Ba2AuAgAs2 [Amm2] by HSEsol => volume 27 Å³/atom
EuGe2-type barium disilicide, -2.25% (112̄0) biaxial strain by HSE06 hybrid DFT => computed band gap 0.0 eV [observed: unstrained BaSi2 (orthorhombic, BaSi2 type, Pnma): band gap = 1.3 eV (300 K, indirect; one of two listed values)]
CuAlHf₂O₆ [R3], pressure: 8 GPa by DFT-LDA => computed band gap 1.7 eV
Ba₃In₂O₆ [I4/mmm], -1% (110) biaxial strain by GGA-PBEsol => energy relative to the unstrained cell 2.098 meV/atom, mean in-plane stress, positive in tension -1.998 GPa